ordered GeSe$_{0.5}$Te$_{0.5}$ (#8), (010) surface, t$_{film}$ = 8.1 Å | DFT-HSE06 | ionization potential (IP): 5.21 eV
3R-MoTe$_{2}$, atomically thin sheet, thickness of 3 layers | HSE06@PBE (remark: doubtful) | ionization potential (IP): 4.75 eV [lab value: MoTe2 (P63/mmc): ionisation energy 4.9 eV ((0001) face, photoemission)]